monoclinic HfO2(001) between Ti3AlC(001) electrodes, added B atom (bonded to 2 Al at 2.12 Å, 3 Ti at 2.23 to 2.41 Å and 1 Hf at 2.58 Å; 0.6 Å outside the electrode's outer plane) at interstitial B (0.6 Å outside the electrode's outer plane) in a stack by PBEsol ΔSCF on r²SCAN geometries (remark: atoms' shifts narrowly missed their lab check; one small model of the interface; the stack's own moments are left out; the oxide's binding energies are probably too high) -> B 1s BE (vs. E_F, calibrated to one measured line) 187.46 eV
bare 2×2 adatom–rest-atom reconstructed (111) face of Si, B atom (in BCl2; bonded to 2 Cl, and to Si of the surface) of reacted BCl3 (split into BCl2 (on Si) and Cl (on Si)), coverage = 0.65/nm2 by r²SCAN ΔSCF on r²SCAN+rVV10 geometries (remark: its lab check passed, but had no case like this; the real surface's full reconstruction is left out; other products may be lower; less sure, as electrons probably drifted into a level that the hole pulls down) -> binding energy E_b of the boron 1s level with respect to the vacuum level of the surface without adsorbates (calibrated to one measured line) 195.73 eV
adsorbate-free β-Ga2O3(010), B atom (in B2H5; bonded to 4 H and B) of reacted B2H6 (split into B2H5 (on O) and H (on Ga)), coverage = 0.73/nm2 by r²SCAN ΔSCF on r²SCAN+rVV10 geometries (remark: its lab check passed, but had no case like this; the surface is metastable, as it has a lower form; other products may be lower) -> binding energy E_b of the boron 1s level with respect to the vacuum level of the surface without adsorbates (calibrated to one measured line) 195.44 eV
a-InGaZnO4 with OH coverage of 6.9 nm⁻², B atom (in BCl; bonded to Cl, and to 2 O of the surface) of the adsorbed product of the step O-H* + O-BCl2* → (O)2BCl* + HCl (earlier: BCl3 binds at O-H and loses Cl as HCl), coverage = 0.86/nm2 by r²SCAN ΔSCF on r²SCAN+rVV10 geometries (remark: its lab check passed, but had no case like this; one small patch, and a learned potential made the glass; the surface is metastable, as it has a lower form; the product may have lower forms) -> binding energy E_b of the boron 1s level with respect to the vacuum level of the surface without adsorbates (calibrated to one measured line) 196.72 eV
clean (10-10)-oriented GaN surface, B atom (in B2H6; bonded to 3 H, and to N of the surface) of reacted B2H6 (rearranged), coverage = 1.01/nm2 by PBEsol ΔSCF on r²SCAN+rVV10 geometries (remark: its lab check passed, but had no case like this; other products may be lower) -> binding energy E_b of the boron 1s level with respect to the vacuum level of the surface without adsorbates (calibrated to one measured line) 194.74 eV
NH-terminated TiN(111) (1 ML of NH on the sites of the next N layer), B atom (in BCl2; bonded to 2 Cl, and to N of the surface) of the adsorbed product of the step N-H* + BCl3 → N-BCl2* + HCl, coverage = 1.08/nm2 by r²SCAN ΔSCF on r²SCAN+rVV10 geometries (remark: its lab check passed, but had no case like this; an idealized termination; the product may have lower forms) -> B 1s binding energy (referenced to the Fermi level, calibrated to one measured line) 191.47 eV